DFT results

A C atom (bonded to 3 C and Ru; C-C 1.43 to 1.50 Å, C-Ru 2.16 Å) of intact adsorbed (2,4-dimethylpentadienyl)(ethylcyclopentadienyl)ruthenium on bare Mo(110) (coverage 0.89 per nm²) was studied in r2SCAN+rVV10 (remark: partly dissociated, with a bond stretched by over 18%), where its vertical offset Δz from the highest non-H atom of the pre-adsorption surface equals 3.8 Å.